| compound | symmetry | theory | result |
|---|---|---|---|
| TmHO | F-43m | r²SCAN shifted to the HSE06 gap | direct absorption onset at α = 10 μm⁻¹ 5.66 eV; 589 nm absorption coefficient due to k-conserving transitions 0.00 per μm; maximum theoretical PV efficiency for a 0.5-micrometer-thick absorber (direct absorption only) 0.0 % |
| rhombohedral ZrTaMn4 | #160 | r2SCAN meta-GGA | mean atoms-in-molecules (AIM) charge on Zr 1.35 e; mean atoms-in-molecules (AIM) charge on Ta 0.32 e; mean atoms-in-molecules (AIM) charge on Mn -0.42 e |
| hexagonal VPd6Au2 | #189 | r2SCAN meta-GGA | shear modulus G 43.9 GPa; Young's modulus E 121 GPa; Poisson's ratio 0.38; theoretical density 12.9 g/cm^3; K 167 GPa; elastic anisotropy index Aᵁ 0.77 |
| rhombohedral SrCa2Cu2Si2 | #166 | r2SCAN meta-GGA | Fermi-level DOS projected onto Sr 4d orbitals (per eV per Sr atom) 0.24; Fermi-level DOS projected onto Ca 3d orbitals (per eV per Ca atom) 0.38; Fermi-level DOS projected onto Cu 3d orbitals (per eV per Cu atom) 0.11; Fermi-level DOS projected onto Si 3p orbitals (per eV per Si atom) 0.36 |
| monoclinic CaFe3O(PO4)3 | #11 | r²SCAN+U shifted to the HSE06 gap | n at 589 nm along the indicatrix axis 22° from the crystallographic c axis 1.84; refractive index n along [010] at λ = 589 nm 1.89; refractive index n at 32° from [100] (λ = 589 nm) 1.89 |
| AgTeSe2 | P4/mmm | r²SCAN+rVV10 | intraband plasma frequency 6.50 eV; rms band velocity at the Fermi level 8.39 ×10⁵ m/s; interconnect figure of merit ρλ 12.1 ×10⁻¹⁶ Ω m²; minimum plasma frequency 5.90 eV; ωp,max 6.77 eV; ρ0λ along the best axis 11.0 ×10⁻¹⁶ Ω m² |
| Ca2PtSb | P21/m | r²SCAN+rVV10 | L* value 74; CIELAB a* (+ red, − green) -1; CIE 1976 b* coordinate 1; C* value in CIELAB color space 1 |
| tetragonal Cs3LaI6 | #84 | r²SCAN+rVV10 | stiffness matrix element C16 -0.4 GPa |